Simulation summary

1. Ga on As's site near the interface of HfO2 on GaAs(110), 7.3 Å into the GaAs from interface 1, the upper (110) face of GaAs against HfO2, at a site bonded to 4 Ga: HSE06 (remark: one site in one model) net spin moment (charge state +2) 0.00 μB, length of the Ga atom's shortest bond, to Ga (charge state +2) 2.428 Å, intrinsic atomic orbital (IAO) charge of the Ga atom (charge state +2) 0.15 e
2. adsorbate-free Ru (0001) facet, C atom (bonded to O and 2 C, and to Ru of the surface; C-O 1.30 Å, C-C 1.46 to 1.49 Å, C-surface Ru 2.48 Å) of intact adsorbed Ru(acac)3, coverage 0.63 × 10¹⁴ cm⁻²: RPBE ΔSCF on r²SCAN+rVV10 geometries (remark: its lab check passed, but had no case like this; partly dissociated, with a bond stretched by over 18%) core-level C 1s binding energy (from the Fermi level, calibrated to one measured line) 285.90 eV
3. amorphous Al2O3 with 7.2 F per nm², ligand transfer F* + Ga(NMe2)3 → NMe2* + GaF(NMe2)2, which hands NMe2 to a top Al atom (originally bonded to 2 O and 2 F), 1.11 nm² cell: transition-state theory on rev-vdW-DF2//r²SCAN+rVV10 (remark: r2SCAN+rVV10 missed its lab check on barriers; a higher saddle may lie on the way; one patch of a glass that a learned potential made; the products lie above the transition state; the surface is metastable, as it has a lower form) log10 of the rate constant of crossing the barrier in s⁻¹ (from the adsorbed state, 150 °C) -2.1, log10 of the rate constant of crossing the barrier in s⁻¹ (from the adsorbed state, 250 °C) 0.5, log10 of the rate constant of crossing the barrier in s⁻¹ (from the adsorbed state, 350 °C) 2.2
4. gaseous SnCl4(NHMe2), name: tetrachloro(dimethylamine)tin: G0W0@ωB97X-D3(BJ)//ωB97X-D3(BJ) binding energy of occupied level 1 (counted from the highest, with levels of like energy grouped) 11.0 eV
5. the gas-phase ligand exchange WH2Br3 + BH3 → WH3Br2 + BH2Br: ωB97X-D3(BJ) W-H distance (new bond in the first product) 1.68 Å, W-H Mayer bond order (new bond in the first product) 0.96, Hirshfeld charge on the W in the first product 0.35 e, B-Br distance (new bond in the second product) 1.89 Å, B-Br Mayer bond order (new bond in the second product) 1.34, Hirshfeld charge on the B in the second product 0.15 e
6. HF-adsorbed fluorinated m-HfO₂(1̄11) (rearranged, with surface F, 6.1 HF/nm²), lateral cell area of 1.31 nm²: r²SCAN+rVV10 (remark: a rebuilt layer, which a real surface needn't reach) shift of the vacuum level from the unmodified surface (against the potential deep in the slab) -1.49 eV
7. ferroelectric LiTaO₃, Fe replacing Ta (Fe_Ta): HSE06 (remark: a charge may not be stable; the carriers may be the host's own; a further charge may be stable; this method missed its lab check) highest stable charge 5 e
8. gaseous Ga(OAc)2, name: bis(acetato)gallium: binary-encounter-Bethe (BEB) theory on G0W0 levels//ωB97X-D3(BJ) (remark: this method missed its lab check) peak total electron-impact ionization cross section 18.5 Å²
9. a single Nb adatom on Al(100): PBEsol (remark: the same calculation in r2SCAN+rVV10 missed its lab check on barriers; the adatom is metastable, as it's lower once it enters or rearranges the surface; functionals disagree on its spin) barrier for exchange with a surface atom 0.141 eV
10. regular Si-O bond near the interface of amorphous-SiO₂-supported orthorhombic Hf₀.₅Zr₀.₅O₂(100), 0.1 Å into the amorphous SiO2 from interface 2, total charge 0, reaction: among the atoms of Si-O + H2, a step that breaks Si-O and H-H and forms Zr-O, Si-H and O-H: r²SCAN+rVV10 (remark: one path at one site in one model; a more direct path may be much lower; not checked against measurements) energy of the transition state relative to the neutral site alone and H2 in the gas 2.49 eV
11. TaCl₅* → TaCl₄* + Cl* on Al₃Ta(110), Al-terminated, 5.0 C₂H₅ nm⁻² precoverage, simulation cell of 1.4 nm² in the surface plane: RPBE//rev-vdW-DF2 (remark: the layer rearranges into a higher form than its reference, and a lower one may exist; no saddle was found on the path; the reactant is unbound in this method, so this means little) energy of the proposed path's top above the adsorbed reactant 1.12 eV
12. amorphous indium gallium oxide with an atomic In:Ga ratio of 1:5, O atom (bonded to 3 In and 1 Ga; to 2 In and 1 Ga without the defect; 2.82 Å from the defect) at interstitial H (charge -1; as a hydroxyl; nearest metals Ga at 2.2 Å, In at 2.6 Å, Ga at 2.8 Å, Ga at 2.8 Å and Ga at 3.1 Å): r2SCAN (remark: not checked against measurements; a learned potential made the glass; metals trap two of the electrons, and in HSE06 such forms are almost never as stable as charge +1; includes a lasting rearrangement of the glass; without the cell's charged background, about 0.2 eV higher per unit of positive charge; with the core hole its sign may differ) initial-state O 1s binding-energy shift (relative to its element's mean in the defect-free film) -0.02 eV, initial-state O 1s binding-energy shift (relative to the same atom without the defect) 0.42 eV
13. reaction Ir(EtCp)(chd)* → Ir(cyclo[CH2CHCHCHCHCH])(EtCp)* + H* on Ir(111), chd: 1,3-cyclohexadiene: harmonic transition-state theory on r²SCAN+rVV10//rev-vdW-DF2 (remark: the same calculation in rev-vdW-DF2 missed its lab check on barriers; an adsorbate's ring lies on the surface, and has nearly left its metal) log10 of the backward rate constant in s⁻¹ (300 °C, per site at unit coverages) -17.6
14. amorphous 1:3:2 indium-gallium-zinc oxide, O atom (bonded to 1 In, 1 Ga and 1 Zn; to 2 In and 2 Zn without the defect; 2.77 Å from the defect) at interstitial H (charge -1; as a hydroxyl; nearest metals Zn at 2.4 Å, Ga at 2.4 Å, In at 2.7 Å, Zn at 2.8 Å and Zn at 2.8 Å): LAK on r²SCAN geometries (remark: such values missed their lab check; a learned potential made the glass; metals trap two of the electrons, and in HSE06 such forms are almost never as stable as charge +1) quadrupole coupling C_Q of ¹⁷O 3.81 MHz
15. the gas-phase dissociative electron attachment e⁻ + SbCl3(PMe3) → SbCl2(PMe3)⁻ + Cl: ωB97M-V//ωB97X-D3(BJ) (remark: not checked against measurements) thermochemical threshold energy at 0 K 1.21 eV
16. thermal ALD of ZrAl3 on Al-terminated D023-ZrAl3(110) from Zr(CH3O)(MeCp)2(CH3), then AlI3, then H2, doses: 10 Pa for 2 s then 100 Pa for 10 s then 100 Pa for 10 s, with 5 s purges: a mean-field microkinetic model on optB88-vdW//rev-vdW-DF2 (worse than guessing on published processes) (remark: this model missed its lab check; the model has no sink for the precursor's carbon, so any that stays limits growth; saturation is unsure, as dense layers rebuild the surface; no growth of ZrAl3, with solid ZrC favoured; that may be false, as this functional puts deposition too far uphill) net Al growth per cycle (100 °C) -0.015 atoms/nm², net Zr growth per cycle (100 °C) 0.00 atoms/nm², net Al growth per cycle (200 °C) -0.18 atoms/nm², net Zr growth per cycle (200 °C) -0.061 atoms/nm²
17. amorphous 3:1:2 indium-gallium-zinc oxide, In atom (with a share of the trapped electrons; neighbours O at 2.09, 2.14 and 2.19 Å; nearest metal Ga at 3.04 Å; 4.76 Å from the defect) at an O vacancy holding one H (charge -1; as H on metal; the missing O was bonded to 1 In and 2 Zn; nearest metals Zn at 1.8 Å, Zn at 2.0 Å, In at 2.1 Å, In at 3.3 Å and Ga at 3.4 Å): r2SCAN (remark: not checked against measurements; a learned potential made the glass; it may ionize in a larger cell; metals trap two of the electrons, and in HSE06 such forms are almost never as stable as charge +1; without the cell's charged background, about 0.2 eV higher per unit of positive charge; with the core hole its sign may differ) initial-state In 1s binding-energy shift (relative to its element's mean in the defect-free film) -0.10 eV, initial-state In 1s binding-energy shift (relative to the same atom without the defect) -0.16 eV
18. amorphous 5:1:6 indium-gallium-zinc oxide, O atom (neighbours In at 2.06 Å (which has 5 O), In at 2.07 Å (6 O), In at 2.11 Å (6 O)), quenched structure 6, no defects, broadening of 1 eV, energy axis shifted so the ZnO peak matches experiment: r²SCAN with a full core hole (remark: not checked against measurements; a learned potential made the glass) peak cross-section of the O K-edge absorption (1st of 3 peaks) 0.88 Mb, peak cross-section of the O K-edge absorption (2nd of 3 peaks) 0.73 Mb, peak cross-section of the O K-edge absorption (3rd of 3 peaks) 0.42 Mb
19. hexagonal La₂O₃(0001) hydroxylated to 10.0 OH/nm², reaction O-La(iPrCp)2* + H2O → O-La(iPrCp)(OH)* + iPrCpH (co-reactant's ligand exchange; following O-H* + La(iPrCp)3 → O-La(iPrCp)2* + iPrCpH; the grafted La is bonded to one O and two OH of the surface), 1.20 nm² slab cell: rev-vdW-DF2//r²SCAN+rVV10 (remark: not checked against measurements) adsorption energy before reaction (negative if bound) -0.69 eV, reaction energy (from the separated reactants to the separated products) 0.77 eV, reaction energy (from the separated reactants to the separated products, at the best site found) 0.22 eV, reaction energy (from the separated reactants to the adsorbed products, before desorption) -0.18 eV, desorption energy of the gaseous product 0.96 eV
20. Si, Zn-Na pair (Zn_Si–Naᵢ), charge 0, spin 1/2, about Cs symmetry, nucleus: Si with 4 Si at 2.35 to 2.36 Å, 6.05 Å from the atom with the most spin, mean of 2 alike: HSE06 (remark: probably depends on the cell's size) net spin on the atom (in its Voronoi cell) 0.025 electrons, net s spin on the atom (in its PAW sphere) 0.001 electrons, net p spin on the atom (in its PAW sphere) 0.011 electrons, net d spin on the atom (in its PAW sphere) 0.001 electrons
21. monoclinic ZrO₂ (#14), C-Cl pair (C_O–Cl_O), charge -2, spin 1/2, on the O site with 4 Zr at a mean 2.21 Å and the O site with 3 Zr at a mean 2.09 Å, about C1 symmetry, nucleus: Zr with 6 O at 2.11 to 2.28 Å and 1 Cl at 2.41 Å, with the most spin: HSE06 (remark: hardly checked against measurements for such a metal; much of the isotropic part may be the PAW potential's error; the isotropic part is numerically unsure by about 3 MHz; the orbital term is left out, and may be large; the isotropic part lacks core polarization) principal ⁹¹Zr hyperfine value (smallest in size) 39.1 MHz, principal ⁹¹Zr hyperfine value (middle in size) 59.7 MHz, principal ⁹¹Zr hyperfine value (largest in size) 80.1 MHz
22. Ti(N(CH3)2)2Cl2 adsorbed on Si-terminated C54-TiSi2(111) precovered with 8.8 Cl per nm², 1.36 nm² cell: rev-vdW-DF2 (remark: this method missed its lab check on clean surfaces; the surface itself rearranges; the layer rearranges into a lower form than its reference; the search may have missed a lower arrangement of the layer; may include a further rebuilding of the surface; it binds differently on the clean surface) change in adsorption energy from the clean surface (positive if weaker) 1.18 eV
23. adsorbate-free Cu (111) facet, N atom (bonded to 2 C and Sn, and to Cu of the surface; one of 2 alike) of intact adsorbed Sn(NMe2)4, coverage 0.67 × 10¹⁴ cm⁻²: RPBE ΔSCF on r²SCAN+rVV10 geometries (remark: not checked against measurements; partly dissociated, with a bond stretched by over 18%; at best metastable, as a reacted form is lower) core-level N 1s binding-energy shift (relative to N bonded to 2 C and Sn in gaseous Sn(NMe2)4, after adding the adsorbate-free surface's work function) -1.46 eV
24. alpha-quartz GeO₂, Hf-Si pair (Hf_Ge–Si_Ge), charge 0, C1 symmetry, local vibrational mode: the 8th highest of 9, in a phonon gap: r2SCAN (remark: its lab check passed, but had no case like this) isotope shift of the harmonic wavenumber (³⁰Si in place of ²⁸Si at the defect's Si) -1.4 cm-1